{"compound": "Mg2Ga2S5", "system": "ultrathin sheet", "method": "r²SCAN+D3(BJ)", "electron affinity [eV]": 3.74}